Ru4RhAl5, (110) thin film, film thickness ~9 Å, {310}-oriented with respect to the parent cubic axes, Ga in place of the outermost Al | r2SCAN | calculated energy band gap 0.0 eV
V7Co6 (R-3m, No. 166) | LDA | calculated energy band gap 0.0 eV
Cd2HgTe3, (010) thin film, film thickness ~14 Å, {110}-oriented with respect to the parent cubic axes, S in place of the outermost Te | PBEsol | calculated energy band gap 0.5 eV
Li3NbO4 (I4/mmm), (100) surface, 10.2 Å film | HSE06 | calculated energy band gap 3.0 eV
LaPo (lanthanum polonide) (Fm-3m, No. 225) | r²SCAN+rVV10+SOC | calculated energy band gap 0.0 eV
InAl4As3Sb2(100) (C2, No. 5), t_film = 4.7 Å | HSEsol | calculated energy band gap 0.4 eV
Rh5CuAl6 (Immm, No. 71) | PBEsol | calculated energy band gap 0.0 eV
Nb4Mo(110) (I4/m, No. 87), t_film = 15.4 Å | LDA | calculated energy band gap 0.0 eV
Rh4Pt5, (110) thin film, film thickness ~12 Å, {100}-oriented with respect to the parent cubic axes, Pd in place of the outermost Pt | r2SCAN | calculated energy band gap 0.0 eV
CsBiSTe (R3m), (11-20) surface, 6.5 Å film | r²SCAN+D4 | calculated energy band gap 1.4 eV
TaNiAl2 (P4/mmm, No. 123) | HSE06 | calculated energy band gap 0.0 eV
Al5PSb2As2 (Cm, No. 8) | PBEsol | calculated energy band gap 0.7 eV
In2Ga6AsP3Sb4 (Fmm2) | B1WC | calculated energy band gap 0.6 eV
Y2Ag2ZrTiS8 (C2/m, No. 12) | SCAN | calculated energy band gap 0.5 eV
Ti4Al (Imma, No. 74) | mBEEF | calculated energy band gap 0.0 eV
Sr2TaO4(100) (I4/mmm, No. 139), t_film = 6.0 Å | HSE06 | calculated energy band gap 0.0 eV